Calculations on GaN(10-10), with one F on each top Ga and one H on each top N, after adsorbing 4.1 HF per nm² (0.99 nm² cell) with r²SCAN+rVV10 (remark: a rebuilt layer, which a real surface needn't reach; from a provisional projection) yield an average ICOHP per intact Ga–N backbond prior to modification, for raised surface Ga coordinated to 3 added F of -5.67 eV and a ⟨ICOHP⟩ of intact Ga–N back bonds after modification (lifted surface Ga carrying 3 added F) of -6.71 eV.